Q: What does transition-state theory with Eckart tunneling on ωB97M-V//ωB97X-D3(BJ) (ωB97X-V for some structures) give for the gas-phase ligand exchange ReCl5 + SiH2I2 → ReCl4I + SiH2ClI (remark: not checked against measurements; strong spin-orbit coupling is left out)?
A: The log10 of the reaction efficiency k/k_coll at 100 °C in the high-pressure limit is -13.0, the log10 of the reaction efficiency k/k_coll at 200 °C in the high-pressure limit is -11.4, the log10 of the reaction efficiency k/k_coll at 300 °C in the high-pressure limit is -10.4 and the log10 of the reaction efficiency k/k_coll at 400 °C in the high-pressure limit is -9.7.

Q: What does transition-state theory with Eckart tunneling on ωB97M-V//ωB97X-D3(BJ) give for the gas-phase reaction CH3CH2SH + SiCl(OSiH3)3 → HCl + Si(OSiH3)3(SCH2CH3) (second reactant: a molecular model of a chloride; surface modeled: silica) (remark: not checked against measurements)?
A: The log10 of the reaction efficiency k/k_coll at 100 °C in the high-pressure limit is -22.5, the log10 of the reaction efficiency k/k_coll at 200 °C in the high-pressure limit is -19.3, the log10 of the reaction efficiency k/k_coll at 300 °C in the high-pressure limit is -17.2 and the log10 of the reaction efficiency k/k_coll at 400 °C in the high-pressure limit is -15.7.

Task: estimate the transition-state theory with Eckart tunneling on ωB97M-V//ωB97X-D3(BJ) result for the gas-phase reaction Mo(CH2CHCH2)4 + HCl → Mo(CH2CHCH2)3Cl + CH3CHCH2 (remark: this method missed its lab check on rates).
Answer: log10 of the reaction efficiency k/k_coll at 100 °C in the high-pressure limit -15.6, log10 of the reaction efficiency k/k_coll at 200 °C in the high-pressure limit -13.1, log10 of the reaction efficiency k/k_coll at 300 °C in the high-pressure limit -11.4 and log10 of the reaction efficiency k/k_coll at 400 °C in the high-pressure limit -10.2

Q: What does transition-state theory with Eckart tunneling on ωB97M-V//ωB97X-D3(BJ) give for the metathesis reaction NbF5 + BBr3 → NbBrF4 + BBr2F in the gas phase (remark: not checked against measurements; overstated, as the saddle lies below the reactants)?
A: The log10 of the reaction efficiency k/k_coll at 100 °C in the high-pressure limit is -4.7, the log10 of the reaction efficiency k/k_coll at 200 °C in the high-pressure limit is -4.8, the log10 of the reaction efficiency k/k_coll at 300 °C in the high-pressure limit is -4.9 and the log10 of the reaction efficiency k/k_coll at 400 °C in the high-pressure limit is -4.9.

Task: estimate the transition-state theory with Eckart tunneling on ωB97M-V//ωB97X-D3(BJ) result for gas-phase Cl2 activation by PtCl2(CO) through oxidative addition to yield PtCl4(CO) (remark: this method missed its lab check on rates; spin-contaminated; may be far slower at low pressure).
Answer: log10 of the reaction efficiency k/k_coll at 100 °C in the high-pressure limit -9.9, log10 of the reaction efficiency k/k_coll at 200 °C in the high-pressure limit -8.8, log10 of the reaction efficiency k/k_coll at 300 °C in the high-pressure limit -8.0 and log10 of the reaction efficiency k/k_coll at 400 °C in the high-pressure limit -7.5

Q: What does transition-state theory with Eckart tunneling on ωB97M-V//ωB97X-D3(BJ) give for the gas-phase ligand exchange Sn(C2H5)(CH3)3 + Zn(C2H5)2 → Sn(C2H5)2(CH3)2 + Zn(C2H5)(CH3) (remark: not checked against measurements)?
A: The log10 of the reaction efficiency k/k_coll at 100 °C in the high-pressure limit is -25.6, the log10 of the reaction efficiency k/k_coll at 200 °C in the high-pressure limit is -21.7, the log10 of the reaction efficiency k/k_coll at 300 °C in the high-pressure limit is -19.1 and the log10 of the reaction efficiency k/k_coll at 400 °C in the high-pressure limit is -17.2.

Task: estimate the transition-state theory with Eckart tunneling on ωB97M-V//ωB97X-D3(BJ) result for the metathesis reaction MoO(CH3)3Cl + Al(CH3)3 → MoO(CH3)4 + Al(CH3)2Cl in the gas phase (remark: not checked against measurements; a lower saddle may exist; overstated, as the saddle lies below the reactants).
Answer: log10 of the reaction efficiency k/k_coll at 100 °C in the high-pressure limit -3.3, log10 of the reaction efficiency k/k_coll at 200 °C in the high-pressure limit -3.9, log10 of the reaction efficiency k/k_coll at 300 °C in the high-pressure limit -4.2 and log10 of the reaction efficiency k/k_coll at 400 °C in the high-pressure limit -4.5

Task: estimate the transition-state theory with Eckart tunneling on ωB97M-V//ωB97X-D3(BJ) result for the gas-phase reaction SiHCl(CH3)2 + HCl → SiHCl2CH3 + CH4 (remark: this method missed its lab check on rates).
Answer: log10 of the reaction efficiency k/k_coll at 100 °C in the high-pressure limit -25.9, log10 of the reaction efficiency k/k_coll at 200 °C in the high-pressure limit -21.3, log10 of the reaction efficiency k/k_coll at 300 °C in the high-pressure limit -18.3 and log10 of the reaction efficiency k/k_coll at 400 °C in the high-pressure limit -16.2

Task: estimate the transition-state theory with Eckart tunneling on ωB97M-V//ωB97X-D3(BJ) result for the metathesis reaction SiBr4 + TiCl4 → SiBr3Cl + TiBrCl3 in the gas phase (remark: not checked against measurements).
Answer: log10 of the reaction efficiency k/k_coll at 100 °C in the high-pressure limit -22.5, log10 of the reaction efficiency k/k_coll at 200 °C in the high-pressure limit -18.9, log10 of the reaction efficiency k/k_coll at 300 °C in the high-pressure limit -16.5 and log10 of the reaction efficiency k/k_coll at 400 °C in the high-pressure limit -14.8

Q: What does transition-state theory with Eckart tunneling on ωB97M-V//ωB97X-D3(BJ) give for the gas-phase reaction ZrCl4 + PH3 → Zr(PH2)Cl3 + HCl (remark: this method missed its lab check on rates)?
A: The log10 of the reaction efficiency k/k_coll at 100 °C in the high-pressure limit is -24.5, the log10 of the reaction efficiency k/k_coll at 200 °C in the high-pressure limit is -20.0, the log10 of the reaction efficiency k/k_coll at 300 °C in the high-pressure limit is -17.0 and the log10 of the reaction efficiency k/k_coll at 400 °C in the high-pressure limit is -14.9.

Task: estimate the transition-state theory with Eckart tunneling on ωB97M-V//ωB97X-D3(BJ) result for the abstraction SiH3N(CH3)2(g) + O(g) → SiH3N(CH2)(CH3)(g) + OH(g).
Answer: log10 of the reaction efficiency k/k_coll at 100 °C in the high-pressure limit -2.3, log10 of the reaction efficiency k/k_coll at 200 °C in the high-pressure limit -2.4, log10 of the reaction efficiency k/k_coll at 300 °C in the high-pressure limit -2.4 and log10 of the reaction efficiency k/k_coll at 400 °C in the high-pressure limit -2.5

Task: estimate the transition-state theory with Eckart tunneling on ωB97M-V//ωB97X-D3(BJ) result for the gas-phase protolysis Ru(CH3)Cp(CO)2 + HCOOH → Ru(HCOO)Cp(CO)2 + CH4 (remark: this method missed its lab check on rates; one step's saddle wasn't found in DFT).
Answer: log10 of the reaction efficiency k/k_coll at 100 °C in the high-pressure limit -19.8, log10 of the reaction efficiency k/k_coll at 200 °C in the high-pressure limit -16.8, log10 of the reaction efficiency k/k_coll at 300 °C in the high-pressure limit -14.7 and log10 of the reaction efficiency k/k_coll at 400 °C in the high-pressure limit -13.3

Q: What does transition-state theory with Eckart tunneling on ωB97M-V//ωB97X-D3(BJ) give for the gas-phase ligand exchange BBr(CH2CH3)2 + Zn(C2H5)2 → B(CH2CH3)3 + Zn(C2H5)Br (remark: not checked against measurements; overstated, as the saddle lies below the reactants)?
A: The log10 of the reaction efficiency k/k_coll at 100 °C in the high-pressure limit is -7.1, the log10 of the reaction efficiency k/k_coll at 200 °C in the high-pressure limit is -7.1, the log10 of the reaction efficiency k/k_coll at 300 °C in the high-pressure limit is -7.1 and the log10 of the reaction efficiency k/k_coll at 400 °C in the high-pressure limit is -7.0.

Q: What does transition-state theory with Eckart tunneling on ωB97M-V//ωB97X-D3(BJ) give for the gas-phase protolysis B(CH3)3 + HBr → BBr(CH3)2 + CH4 (remark: this method missed its lab check on rates)?
A: The log10 of the reaction efficiency k/k_coll at 100 °C in the high-pressure limit is -14.6, the log10 of the reaction efficiency k/k_coll at 200 °C in the high-pressure limit is -12.4, the log10 of the reaction efficiency k/k_coll at 300 °C in the high-pressure limit is -10.9 and the log10 of the reaction efficiency k/k_coll at 400 °C in the high-pressure limit is -9.8.

Task: estimate the transition-state theory with Eckart tunneling on ωB97M-V//ωB97X-D3(BJ) result for the gas-phase oxidative addition Rh(hfac)(CO) + N2H4 → Rh(hfac)(NH2)2(CO) (hfac: hexafluoroacetylacetonate) (remark: this method missed its lab check on rates; spin-contaminated; may be far slower at low pressure; the pair may be trapped as a complex).
Answer: log10 of the reaction efficiency k/k_coll at 100 °C in the high-pressure limit -10.7, log10 of the reaction efficiency k/k_coll at 200 °C in the high-pressure limit -9.6, log10 of the reaction efficiency k/k_coll at 300 °C in the high-pressure limit -8.9 and log10 of the reaction efficiency k/k_coll at 400 °C in the high-pressure limit -8.3

Q: What does transition-state theory with Eckart tunneling on ωB97M-V//ωB97X-D3(BJ) give for the gas-phase protolysis NiCl2 + HBr → NiBrCl + HCl (remark: this method missed its lab check on rates; overstated, as the saddle lies below the reactants)?
A: The log10 of the reaction efficiency k/k_coll at 100 °C in the high-pressure limit is -0.2, the log10 of the reaction efficiency k/k_coll at 200 °C in the high-pressure limit is -0.4, the log10 of the reaction efficiency k/k_coll at 300 °C in the high-pressure limit is -0.7 and the log10 of the reaction efficiency k/k_coll at 400 °C in the high-pressure limit is -0.9.

Task: estimate the transition-state theory with Eckart tunneling on ωB97M-V//ωB97X-D3(BJ) result for the metathesis reaction BBr3 + SiCl(CH3)3 → BBr2Cl + SiBr(CH3)3 in the gas phase (remark: not checked against measurements).
Answer: log10 of the reaction efficiency k/k_coll at 100 °C in the high-pressure limit -19.4, log10 of the reaction efficiency k/k_coll at 200 °C in the high-pressure limit -16.6, log10 of the reaction efficiency k/k_coll at 300 °C in the high-pressure limit -14.7 and log10 of the reaction efficiency k/k_coll at 400 °C in the high-pressure limit -13.3

Q: What does transition-state theory with Eckart tunneling on ωB97M-V//ωB97X-D3(BJ) give for the gas-phase ligand exchange Sc(MeCp)3 + AlCl3 → Sc(MeCp)2Cl + Al(MeCp)Cl2 (remark: not checked against measurements; in ωB97M-V at 300 °C it's limited by collisions, so only an upper bound; overstated, as the saddle lies below the reactants)?
A: The log10 of the reaction efficiency k/k_coll at 100 °C in the high-pressure limit is 0.0, the log10 of the reaction efficiency k/k_coll at 200 °C in the high-pressure limit is 0.0, the log10 of the reaction efficiency k/k_coll at 300 °C in the high-pressure limit is 0.0 and the log10 of the reaction efficiency k/k_coll at 400 °C in the high-pressure limit is -0.4.

Task: estimate the transition-state theory with Eckart tunneling on ωB97M-V//ωB97X-D3(BJ) result for gas-phase CH3CH2I activation by Ni(PF3)3 through oxidative addition to yield Ni(C2H5)I(PF3)3 (remark: this method missed its lab check on rates; may be far slower at low pressure; backside and radical paths weren't searched).
Answer: log10 of the reaction efficiency k/k_coll at 100 °C in the high-pressure limit -14.9, log10 of the reaction efficiency k/k_coll at 200 °C in the high-pressure limit -13.1, log10 of the reaction efficiency k/k_coll at 300 °C in the high-pressure limit -11.9 and log10 of the reaction efficiency k/k_coll at 400 °C in the high-pressure limit -11.0

Task: estimate the transition-state theory with Eckart tunneling on ωB97M-V//ωB97X-D3(BJ) result for gas-phase PH3 activation by Pt(CH3)2 through oxidative addition to yield PtH(CH3)2(PH2) (remark: this method missed its lab check on rates; a lower saddle may exist; needs a change of spin, so may be far slower; may be far slower at low pressure; the pair may be trapped as a complex; a path in another spin may be far faster; strong spin-orbit coupling is left out).
Answer: log10 of the per-collision reaction probability at 100 °C for the triplet pathway in the high-pressure limit -18.2, log10 of the per-collision reaction probability at 200 °C for the triplet pathway in the high-pressure limit -14.9, log10 of the per-collision reaction probability at 300 °C for the triplet pathway in the high-pressure limit -12.8 and log10 of the per-collision reaction probability at 400 °C for the triplet pathway in the high-pressure limit -11.2

Q: What does transition-state theory with Eckart tunneling on ωB97M-V//ωB97X-D3(BJ) give for the silylation channel of the gas-phase VCl4 + SiHCl3 reaction leading to V(SiCl3)Cl3 + HCl (remark: not checked against measurements; spin-contaminated)?
A: The log10 of the reaction efficiency k/k_coll at 100 °C in the high-pressure limit is -29.3, the log10 of the reaction efficiency k/k_coll at 200 °C in the high-pressure limit is -24.1, the log10 of the reaction efficiency k/k_coll at 300 °C in the high-pressure limit is -20.7 and the log10 of the reaction efficiency k/k_coll at 400 °C in the high-pressure limit is -18.3.

Q: What does transition-state theory with Eckart tunneling on ωB97M-V//ωB97X-D3(BJ) give for the gas-phase abstraction Cu(P(CH3)3)Cp + OH → Cu(P(CH2)(CH3)2)Cp + H2O (remark: not checked against measurements; in ωB97M-V at 300 °C it's limited by collisions, so only an upper bound; overstated, as the saddle lies below the reactants)?
A: The log10 of the reaction efficiency k/k_coll at 100 °C in the high-pressure limit is 0.0, the log10 of the reaction efficiency k/k_coll at 200 °C in the high-pressure limit is 0.0, the log10 of the reaction efficiency k/k_coll at 300 °C in the high-pressure limit is -0.2 and the log10 of the reaction efficiency k/k_coll at 400 °C in the high-pressure limit is -0.4.

Q: What does transition-state theory with Eckart tunneling on ωB97M-V//ωB97X-D3(BJ) give for the metathesis reaction WH(O)F3 + BH3 → WH2(O)F2 + BH2F in the gas phase (remark: not checked against measurements; in ωB97M-V at 300 °C it's limited by collisions, so only an upper bound; overstated, as the saddle lies below the reactants)?
A: The log10 of the reaction efficiency k/k_coll at 100 °C in the high-pressure limit is 0.0, the log10 of the reaction efficiency k/k_coll at 200 °C in the high-pressure limit is 0.0, the log10 of the reaction efficiency k/k_coll at 300 °C in the high-pressure limit is 0.0 and the log10 of the reaction efficiency k/k_coll at 400 °C in the high-pressure limit is -0.2.

Task: estimate the transition-state theory with Eckart tunneling on ωB97M-V//ωB97X-D3(BJ) result for the ligand exchange Ir(acac)(COD) + BCl3 → Ir(COD)Cl + BCl2OC(CH3)(CHC(CH3)(O)) in the gas phase (acac: acetylacetonate, cod: 1,5-cyclooctadiene) (remark: not checked against measurements; overstated, as the saddle lies below the reactants).
Answer: log10 of the reaction efficiency k/k_coll at 100 °C in the high-pressure limit -5.1, log10 of the reaction efficiency k/k_coll at 200 °C in the high-pressure limit -5.3, log10 of the reaction efficiency k/k_coll at 300 °C in the high-pressure limit -5.4 and log10 of the reaction efficiency k/k_coll at 400 °C in the high-pressure limit -5.5

Q: What does transition-state theory with Eckart tunneling on ωB97M-V//ωB97X-D3(BJ) give for the gas-phase reaction Si(OCH3)4 + HI → SiI(OCH3)3 + CH3OH (remark: this method missed its lab check on rates)?
A: The log10 of the reaction efficiency k/k_coll at 100 °C in the high-pressure limit is -16.2, the log10 of the reaction efficiency k/k_coll at 200 °C in the high-pressure limit is -13.7, the log10 of the reaction efficiency k/k_coll at 300 °C in the high-pressure limit is -12.1 and the log10 of the reaction efficiency k/k_coll at 400 °C in the high-pressure limit is -10.9.

Q: What does transition-state theory with Eckart tunneling on ωB97M-V//ωB97X-D3(BJ) give for gas-phase abstraction from WOF4 by GeH3 to form WOF3 and GeH3F (remark: not checked against measurements; strong spin-orbit coupling is left out)?
A: The log10 of the reaction efficiency k/k_coll at 100 °C in the high-pressure limit is -7.2, the log10 of the reaction efficiency k/k_coll at 200 °C in the high-pressure limit is -6.4, the log10 of the reaction efficiency k/k_coll at 300 °C in the high-pressure limit is -5.9 and the log10 of the reaction efficiency k/k_coll at 400 °C in the high-pressure limit is -5.5.

Task: estimate the transition-state theory with Eckart tunneling on ωB97M-V//ωB97X-D3(BJ) result for the metathesis reaction RhF6 + Zn(C2H5)2 → Rh(C2H5)F5 + Zn(C2H5)F in the gas phase (remark: not checked against measurements; in ωB97M-V at 300 °C it's limited by collisions, so only an upper bound; overstated, as the saddle lies below the reactants; the pair may be trapped as a complex; another path may be far faster).
Answer: log10 of the reaction efficiency k/k_coll at 100 °C in the high-pressure limit 0.0, log10 of the reaction efficiency k/k_coll at 200 °C in the high-pressure limit 0.0, log10 of the reaction efficiency k/k_coll at 300 °C in the high-pressure limit 0.0 and log10 of the reaction efficiency k/k_coll at 400 °C in the high-pressure limit 0.0

Q: What does transition-state theory with Eckart tunneling on ωB97M-V//ωB97X-D3(BJ) give for the gas-phase oxidative addition Ru(Me-amd)2(CO) + CH3CH2I → Ru(Me-amd)2(C2H5)I(CO) (Me-amd: N,N'-dimethylacetamidinate) (remark: this method missed its lab check on rates; may be far slower at low pressure; backside and radical paths weren't searched)?
A: The log10 of the reaction efficiency k/k_coll at 100 °C in the high-pressure limit is -15.7, the log10 of the reaction efficiency k/k_coll at 200 °C in the high-pressure limit is -13.8, the log10 of the reaction efficiency k/k_coll at 300 °C in the high-pressure limit is -12.5 and the log10 of the reaction efficiency k/k_coll at 400 °C in the high-pressure limit is -11.5.

Q: What does transition-state theory with Eckart tunneling on ωB97M-V//ωB97X-D3(BJ) give for the metathesis reaction SiH2I2 + TiCl4 → SiHClI2 + TiHCl3 in the gas phase (remark: not checked against measurements; part of the path wasn't followed, so the barrier may be higher)?
A: The log10 of the reaction efficiency k/k_coll at 100 °C in the high-pressure limit is -21.1, the log10 of the reaction efficiency k/k_coll at 200 °C in the high-pressure limit is -17.9, the log10 of the reaction efficiency k/k_coll at 300 °C in the high-pressure limit is -15.7 and the log10 of the reaction efficiency k/k_coll at 400 °C in the high-pressure limit is -14.2.

Q: What does transition-state theory with Eckart tunneling on ωB97M-V//ωB97X-D3(BJ) give for the gas-phase abstraction MoHCp(CO)3 + CH3 → MoCp(CO)3 + CH4 (remark: not checked against measurements; overstated, as the saddle lies below the reactants)?
A: The log10 of the reaction efficiency k/k_coll at 100 °C in the high-pressure limit is -3.6, the log10 of the reaction efficiency k/k_coll at 200 °C in the high-pressure limit is -3.6, the log10 of the reaction efficiency k/k_coll at 300 °C in the high-pressure limit is -3.5 and the log10 of the reaction efficiency k/k_coll at 400 °C in the high-pressure limit is -3.5.

Q: What does transition-state theory with Eckart tunneling on ωB97M-V//ωB97X-D3(BJ) give for the metathesis reaction TaH2I3 + AlH3 → TaH3I2 + AlH2I in the gas phase (remark: not checked against measurements; in ωB97M-V at 300 °C it's limited by collisions, so only an upper bound; overstated, as the saddle lies below the reactants; the pair may be trapped as a complex)?
A: The log10 of the reaction efficiency k/k_coll at 100 °C in the high-pressure limit is 0.0, the log10 of the reaction efficiency k/k_coll at 200 °C in the high-pressure limit is 0.0, the log10 of the reaction efficiency k/k_coll at 300 °C in the high-pressure limit is 0.0 and the log10 of the reaction efficiency k/k_coll at 400 °C in the high-pressure limit is 0.0.

Task: estimate the transition-state theory with Eckart tunneling on ωB97M-V//ωB97X-D3(BJ) result for the gas-phase reaction GaClF2 + HCl → GaCl2F + HF (remark: this method missed its lab check on rates; overstated, as the saddle lies below the reactants).
Answer: log10 of the reaction efficiency k/k_coll at 100 °C in the high-pressure limit -0.3, log10 of the reaction efficiency k/k_coll at 200 °C in the high-pressure limit -0.9, log10 of the reaction efficiency k/k_coll at 300 °C in the high-pressure limit -1.4 and log10 of the reaction efficiency k/k_coll at 400 °C in the high-pressure limit -1.7